DFT results

According to PBEsol, monoclinic PdTe5 (palladium telluride) (C2/m, No. 12) ((001) biaxial strain, ε = +2%) (remark: doubtful: it relaxed to a cell whose proportions differ from the given one's by over 8%) has a density of states within about 0.2 eV of the Fermi level of 0.252 states/eV per atom, an energy relative to the unstrained cell of 4.497 meV/atom and a mean in-plane stress, positive in tension of 1.346 GPa.